DFT results

An O atom (bonded to 1 In and 3 Zn; to 1 In and 2 Zn without the defect; 2.60 Å from the defect) at interstitial H (charge -1; as a hydroxyl; nearest metals Ga at 2.5 Å, In at 2.7 Å, Zn at 3.0 Å, In at 3.4 Å and In at 3.5 Å) in amorphous InGaZnO4 quenched at 270 K/ps was studied in r2SCAN (remark: not checked against measurements; a learned potential made the glass; it may ionize in a larger cell; metals trap two of the electrons, and in HSE06 such forms are almost never as stable as charge +1; without the cell's charged background, about 0.2 eV higher per unit of positive charge; with the core hole its sign may differ), where its initial-state O 1s binding-energy shift (relative to its element's mean in the defect-free film) equals -0.02 eV and its initial-state O 1s binding-energy shift (relative to the same atom without the defect) equals -0.04 eV.
Within r2SCAN, an O atom (bonded to 2 In, 1 Ga and 1 Zn; 3.11 Å from the defect) at an O vacancy (charge +2; the missing O was bonded to 2 In and 1 Zn; nearest metals In at 2.5 Å, In at 2.5 Å, Zn at 2.6 Å, Ga at 2.7 Å and Ga at 3.4 Å) in a-In–Ga–Zn–O with cation ratio In:Ga:Zn = 2:1:1 (remark: not checked against measurements; a learned potential made the glass; without the cell's charged background, about 0.2 eV higher per unit of positive charge; with the core hole its sign may differ) is found to have an initial-state O 1s binding-energy shift (relative to its element's mean in the defect-free film) of 0.57 eV and an initial-state O 1s binding-energy shift (relative to the same atom without the defect) of 0.33 eV.
Within r2SCAN, an O vacancy holding one H (charge -1; with two electrons trapped on metals) in a-In–Ga–Zn–O with cation ratio In:Ga:Zn = 5:1:6 (remark: not checked against measurements; a learned potential made the glass; without the cell's charged background, about 0.2 eV higher per unit of positive charge; with the core hole its sign may differ; most sites may ionize in a larger cell; some sites aren't minima in HSE06; some sites include a lasting rearrangement of the glass; most sites are probably less stable than at charge +1) is found to have an initial-state O 1s binding-energy shift (averaged over the O within 4 Å of the defect, relative to the same atoms without it, mean over 12 sites) of -0.03 eV, an initial-state O 1s binding-energy shift (averaged over the O within 4 Å of the defect, relative to the same atoms without it, lowest of 12 sites) of -0.14 eV and an initial-state O 1s binding-energy shift (averaged over the O within 4 Å of the defect, relative to the same atoms without it, highest of 12 sites) of 0.06 eV.
Within r2SCAN, an O atom (bonded to 3 In and 1 Ga; to 2 In and 1 Ga without the defect; 2.59 Å from the defect) at interstitial H (charge -1; as H on metal; nearest metals In at 1.9 Å, In at 2.0 Å, Ga at 2.8 Å, In at 3.0 Å and In at 3.1 Å) in a-In–Ga–Zn–O with cation ratio In:Ga:Zn = 4:1:1 (remark: not checked against measurements; a learned potential made the glass; usually not the lowest form at this charge; without the cell's charged background, about 0.2 eV higher per unit of positive charge; with the core hole its sign may differ) is found to have an initial-state O 1s binding-energy shift (relative to its element's mean in the defect-free film) of -0.04 eV and an initial-state O 1s binding-energy shift (relative to the same atom without the defect) of -0.18 eV.
Within r2SCAN, an O atom (bonded to 1 In and 2 Zn; to 1 In, 1 Ga and 2 Zn without the defect; 3.22 Å from the defect) at interstitial H (charge -1; as a hydroxyl; nearest metals Zn at 2.3 Å, Ga at 2.5 Å, Zn at 2.6 Å, In at 2.8 Å and Zn at 2.9 Å) in a-In–Ga–Zn–O with cation ratio In:Ga:Zn = 4:2:3 (remark: not checked against measurements; a learned potential made the glass; it may ionize in a larger cell; metals trap two of the electrons, and in HSE06 such forms are almost never as stable as charge +1; includes a lasting rearrangement of the glass; without the cell's charged background, about 0.2 eV higher per unit of positive charge; with the core hole its sign may differ) is found to have an initial-state O 1s binding-energy shift (relative to its element's mean in the defect-free film) of -0.64 eV and an initial-state O 1s binding-energy shift (relative to the same atom without the defect) of -0.33 eV.